| Compound | Space group | System | Theory | Remark | Result |
|---|---|---|---|---|---|
| monoclinic zirconia | No. 14 | vacant O site next to substitutional Mg on the Zr site, charge +1, spin 1/2, on the O site with 3 Zr at a mean 2.09 Å, about C1 symmetry, nucleus: O with 2 Zr at 2.01 to 2.12 Å and 1 Mg at 2.12 Å, 2.57 Å from the atom with the most spin | r²SCAN on HSE06 geometries | this charge is never the stable one; in a test radical the isotropic part was over 25% off the all-electron value | isotropic ¹⁷O hyperfine coupling a -23.9 MHz; axial ¹⁷O hyperfine coupling b (A∥ = a + 2b) -16.6 MHz |
| HfF4 (100) | - | reaction Hf(SCH3)4* → Hf vacancy + Hf(SCH3)4(g) at a top Hf atom (originally bonded to 6 F), 1.52 nm² surface cell | ωB97M-V//r²SCAN+rVV10 | not checked against measurements; a state may be metastable | desorption energy of the etch product 3.98 eV |
| added fluorine atom in amorphous TaC | - | in one cell, at the highest saddle of the easiest endless path, with nearby atoms Ta 1.97, Ta 2.12, C 2.15 Å away | r2SCAN | a learned potential made the glass | Bader charge of F -0.78 e; rough partial volume of F 14.0 Å³; largest displacement of a host atom (one of C) 0.77 Å |
| (0001) surface of β-Si3N4 bearing 6.0 NH2 and 6.0 NH per square nanometer | - | band of the N-H stretch of hydrogen-bonded NH bonded to two Si (the lower in wavenumber of 2 such; one mode per cell) at the reacting site after the step N-H* + SiCl4 → N-SiCl3* + HCl, cell area 1.5 nm² | PBEsol | not checked against measurements; the product may have lower forms; rough, from few k-points | infrared intensity (per cell, summed over both in-plane directions) 2400 km/mol |
| a-In–Ga–Zn–O with cation ratio In:Ga:Zn = 1:3:6 | - | Zn atom (bonded to 4 O; 3.41 Å from the defect) at an O vacancy with one H 2.4 Å away (charge -1; as H on metal; the missing O was bonded to 2 In, 1 Ga and 1 Zn; the metals nearest to the vacant site are In at 1.7 Å, Ga at 1.9 Å, Zn at 2.3 Å, In at 2.6 Å and Zn at 3.4 Å) | r2SCAN | not checked against measurements; a learned potential made the glass; it may ionize in a larger cell; metals trap two of the electrons, and in HSE06 such forms are almost never as stable as charge +1; without the cell's charged background, about 0.2 eV higher per unit of positive charge; with the core hole its sign may differ | initial-state Zn 1s binding-energy shift (relative to its element's mean in the defect-free film) -0.08 eV; initial-state Zn 1s binding-energy shift (relative to the same atom without the defect) 0.18 eV |
| In-Zn-O in the amorphous phase (In:Zn at. ratio 2:1) | - | O atom (bonded to 2 In and 1 Zn; to 2 In and 2 Zn without the defect; 2.15 Å from the defect) at an O vacancy (charge +2; the missing O was bonded to 4 In; nearest metals In at 2.4 Å, In at 2.4 Å, In at 2.7 Å, In at 2.9 Å and Zn at 3.6 Å) | LAK on r²SCAN geometries | such values missed their lab check; a learned potential made the glass | quadrupole coupling C_Q of ¹⁷O 4.74 MHz |
| amorphous Ga-Zn oxide (Ga:Zn = 1:5) | - | O atom (neighbours Zn at 1.77 Å (which has 2 O), Zn at 1.91 Å (4 O), Zn at 1.92 Å (4 O); 3.07 Å from the defect) at an O vacancy (charge +2; the missing O was bonded to 1 Ga and 2 Zn; nearest metals Ga at 1.8 Å, Zn at 2.1 Å, Zn at 2.5 Å, Zn at 3.2 Å and Zn at 3.6 Å), 1 eV broadening, energy scale calibrated to ZnO's measured peak | LAK with a full core hole on r²SCAN geometries | such values missed their lab check; a learned potential made the glass | onset of the O K-edge absorption (where the cross-section reaches 0.25 Mb) 531.00 eV; centroid of the O K-edge absorption (over 528 to 548 eV) 538.71 eV; peak energy of the O K-edge absorption (1st of 3 peaks) 532.7 eV; peak energy of the O K-edge absorption (2nd of 3 peaks) 536.9 eV; peak energy of the O K-edge absorption (3rd of 3 peaks) 545.0 eV |
| tantalum carbide | No. 225 | interstitial He diffusion | r²SCAN + harmonic transition-state theory | not checked against measurements; the barrier differs much at the rougher settings that chose the path; most of the impurity would be trapped at vacancies, so a measured diffusivity would be lower | log10 of the diffusivity in m²/s (100 °C) -15.1; log10 of the diffusivity in m²/s (400 °C) -11.1; log10 of the diffusivity in m²/s (800 °C) -9.2; activation energy of diffusion (Arrhenius slope at 400 °C) 0.67 eV; log10 of the diffusion prefactor D0 in m²/s (400 °C) -6.1 |